DFT results

Calculations on Sc2GeAt2 (R-3m) with r2SCAN+rVV10 yield a bandgap pressure coefficient α_P of -60.1 meV/GPa, a calculated derivative of the band gap with respect to ln V of 1.70 eV, a calculated volume deformation potential of the minimum direct band gap of 1.12 eV and an inverse volume compressibility of 28.4 GPa.
Calculations on orthorhombic Eu2CuS3 (Pnma, no. 62) with r²SCAN yield a net magnetic moment μ of 2.2 μB/atom.
Calculations on Ba4PtTi3O12 (P3m1) with r²SCAN yield a density of states effective mass for electrons of 4.0 mₑ, a conduction-band effective DOS at 300 K of 2e+20 cm^-3, a splitting between the lowest and second-lowest conduction bands of 0.00 eV, a hole effective mass m_h* of 7.6 mₑ, a hole density-of-states effective mass of 8.2 mₑ and a N_v at 300 K of 5.9e+20 cm^-3.
Calculations on C22H24O16Pr2 (P-1) with r2SCAN+rVV10 yield an electron occupation of the 2p subshell per oxygen atom of 4.8 and a VBM-referenced center of mass of the occupied O 2p partial DOS of -3.18 eV.
With r2SCAN+rVV10, we obtain for monoclinic Y6Sn2SbSe3 (C2/m, no. 12) an absorptive part ε_2 of the interband dielectric function averaged from 800 to 2500 nm of 9.2.
With r²SCAN, we obtain for hexagonal Zr6RhIn2 (P-62m, no. 189) a net magnetic moment μ of 0.1 μB/atom.
Calculations on monoclinic Hf2ON2 (P21/m, no. 11) with r²SCAN yield a calculated VBM–CBM gap of 1.6 eV.
Calculations on LaMg2AuGa (I4mm) with r²SCAN yield an unscreened Drude ħω_p of 4.48 eV, a minimum Drude plasma frequency over polarization directions of 4.32 eV, a first (lowest) plasmon energy of 11.59 eV, a localized surface plasmon resonance quality factor −ε_1/ε_2 at 633 nm of 0.50, a solar absorptance of an opaque sample of 36 % and a visible light transmittance of a 10 nm film of 27 %.
With r2SCAN+rVV10, we obtain for monoclinic C9H13NO6 (P21, no. 4) a V/N of 9 A^3/atom.
With r²SCAN, we obtain for orthorhombic Ni5GaB2 (Immm, no. 71) an Im ε_inter at ħω = 3 eV of 11 and an Im ε_inter at ħω = 5 eV of 10.
With r²SCAN, we obtain for Cu2AgGa (Pmmn) a Bader partial charge averaged over Cu sites of -0.01 e, a Bader partial charge averaged over Ag sites of -0.22 e and a Bader partial charge averaged over Ga sites of 0.25 e.
With r2SCAN+rVV10, we obtain for Hg3CdSe4 (Pmn21) a modulus of rigidity of 12.5 GPa, a Young's modulus of 34.7 GPa, a Poisson's ratio ν of 0.39, a theoretical density of 7.40 g/cm3, an inverse volume compressibility of 52.5 GPa and an A_U of 0.34.